compound, case, functional, remark, result
amorphous SiO2 with 2.1 OSiMe3 and 2.1 OH per nm², "etch step (*O)3Si(OSi(CH3)3) + HF(g) → (*O)3SiF + Si(CH3)3(OH)(g) (HF replacing OSi(CH3)3), at the Si that starts bonded to O at 1.59, O at 1.61, O at 1.65 and O at 1.65 Å, whose 1.59 Å bond breaks, 1.45 nm² cell", r2SCAN+rVV10, not checked against measurements; one patch of a glass that a learned potential made; one site of one small amorphous model, energy of adsorption before reaction (negative = favourable) -0.50 eV; reaction energy from separated reactants to separated products 0.10 eV; energy change on forming the adsorbed products from the separated reactants -0.43 eV; desorption energy of the gas-phase product 0.53 eV
H-terminated Si(100)-(2×1) (one H per dimer atom), "etch step (*Si)2(*SiH)CH + HCl(g) → (*Si)(*SiH)CH2 + *SiCl (HCl breaking the C-Si back bond; C in place of the reacting Si atom), 1.18 nm² cell", HSE06-D3(BJ)//r2SCAN+rVV10 with a CCSD(T) cluster correction, not checked against measurements, energy of adsorption before reaction (negative = favourable) -0.22 eV; reaction energy ΔE_r (product relative to isolated reactants) -0.28 eV